formula, space group, case, method, remark, result, lab value
trigonal Cd3ZnSe3Te, P3m1, -, DFT (LDA), -, electron effective mass 0.06 electron masses, -
Cs2PbBr4, C2/m, -, DFT-r2SCAN, -, volume 40.4 Å³ per atom, -
zinc-blende GaN, F-43m, -0.8% biaxial strain in the (001) plane, r²SCANh, -, calculated smallest direct gap 2.867 eV, "unstrained GaN (zincblende, F-43m): band gap = 3.3 eV (0 K, direct)"
rhombohedral ZrTiBSe, R3m, -, PET-OMat-S (machine-learned potential), -, bulk modulus 130 GPa, -
trigonal SrMg2AsSb, P3m1, -, evGW0@r²SCAN, -, calculated smallest direct gap 2.062 eV, -
monoclinic Hf2SnPtSe8, P2/m, -2.4% axial strain in the [100] direction, r²SCAN+rVV10, -, volume 24.6 Å³ per atom, -
trigonal SnGeSi4, P3m1, -, PET-OMAD-S (machine-learned potential), -, formation energy 0.09 eV per atom, -
monoclinic AgBrCl, P2_1/m, -, r²SCAN+D3(BJ), -, calculated band gap 0.00 eV, -
rhombohedral Y2TeSe, R3m, -0.75% axial strain in the [11-20] direction, HSE12s, -, "density of states within about 0.2 eV of the Fermi level 0.119 states/eV per atom; energy relative to the unstrained cell 0.423 meV/atom; uniaxial stress, positive in tension -0.692 GPa", -
tetragonal In6P5As, P-4m2, -, DFT-r2SCAN, -, lowest optical phonon at the zone centre (negative if imaginary) 45.25 cm⁻¹; mean lattice thermal conductivity at 300 K 35.71 W/(m K); lattice thermal conductivity across the c axis at 300 K 39.08 W/(m K); mean lattice thermal conductivity at 300 K with a single isotope of each element 35.86 W/(m K), -
tetragonal Mg3AuAg2, P4/mmm, -, PET-MAD-S 1.6 (machine-learned potential), -, lowest optical phonon at the zone centre (negative if imaginary) 66.80 cm⁻¹, -
CoMn3Ni4, P4/mmm, +1.6% uniaxial strain along [110], MEAM (force field), not the ground state, "energy relative to the unstrained cell 1.200 meV/atom; uniaxial stress, positive in tension 2.091 GPa", -
cubic TiNbCr4, F-43m, -, MACE-MPA-0 (machine-learned potential), without LO-TO splitting, highest zone-center phonon 313 cm⁻¹, -
Sr2LuAsO6, C2/m, -, AM05, doubtful, electron effective mass 0.50 electron masses, -
rhombohedral GaAlB3N5, R3m, -, DFT-PBEsol, -, formation energy -0.84 eV per atom, -
BaPtBiO6, P312, "+1% uniaxial strain along [11-20], other dimensions held", DFT-r2SCAN, -, "density of states within about 0.2 eV of the Fermi level 0.873 states/eV per atom; energy relative to the unstrained cell 0.852 meV/atom; uniaxial stress, positive in tension 1.642 GPa", -
rhombohedral VFe4AlPb2, R-3m, -, PET-OMat-S (machine-learned potential), -, bulk modulus 132 GPa, -
tetragonal AgCuAsO4, I-4, -, DFT-r2SCAN, -, lattice constant a 5.667 Å; lattice constant c 5.892 Å; density 5.446 g/cm³; mean distance to the nearest neighbour 1.832 Å; shortest distance from O to its first shell of neighbours 1.700 Å; longest distance from O to its first shell of neighbours 1.700 Å, -
Sc2PdAg, Fm-3m, -, DFT (LDA), -, volume 17.7 Å³ per atom, -
Al6NP5, Pmm2, -, DFT-r2SCAN, -, electron effective mass 0.28 electron masses, -
tetragonal CdHg2ZnTe4, P-4m2, "(110) biaxial strain, ε = +2%", GAM, "doubtful: differences from other cells or methods may come from unequal k-meshes, smearings or other settings; without LO-TO splitting", highest zone-center phonon 146 cm⁻¹, -
orthorhombic InB4N5, Imm2, under 3 GPa, DFT-PBEsol, -, lowest optical phonon at the zone centre (negative if imaginary) 158.8 cm⁻¹; mean lattice thermal conductivity at 300 K 80.89 W/(m K); mean lattice thermal conductivity at 300 K with a single isotope of each element 86.94 W/(m K), -
Hf2V2N3, Imm2, -, MACE-MPA-0 (machine-learned potential), -, formation energy -1.22 eV per atom, -
orthorhombic TaNb2Mn, Immm, -, MACE-MPA-0 (machine-learned potential), -, volume 16.3 Å³ per atom, -
tetragonal Pd2AuZn3, P4/mmm, "under biaxial strain of +1.5% in the (001) plane, other dimensions fixed", DFT-PBEsol, -, "density of states within about 0.2 eV of the Fermi level 0.300 states/eV per atom; energy relative to the unstrained cell 6.340 meV/atom; mean in-plane stress, positive in tension 4.432 GPa", -
rhombohedral CsRb2BiF6, R3, "(0001) biaxial strain, ε = -1%", DFT-r2SCAN, without LO-TO splitting, highest zone-center phonon 429 cm⁻¹, -
trigonal FrLi3S2, P-3m1, "(10-10) biaxial strain, ε = +2%", r²SCAN+D4+SOC, -, "energy relative to the unstrained cell 0.962 meV/atom; mean in-plane stress, positive in tension 0.227 GPa", -
rhombohedral MgCdPd3Si, R3m, -0.8% axial strain in the [1-100] direction, DFT-r2SCAN, -, lowest optical phonon at the zone centre (negative if imaginary) -43.48 cm⁻¹, -
monoclinic titanium orthosilicate (TiSiO4), P2/c, -, TASK, -, calculated smallest direct gap 3.540 eV, -
tetragonal Mg2Sc2Au4B, I4/mmm, -, DFT-HSE06, -, calculated band gap 0.00 eV, -
Tl3VSe3S, R3m, -, DFT-HSE06, -, volume 29.8 Å³ per atom, -
monoclinic Li2NaInI4, P2/m, -, r²SCAN+SOC, doubtful: it includes the strain energy of another functional's geometry, formation energy -1.26 eV per atom, -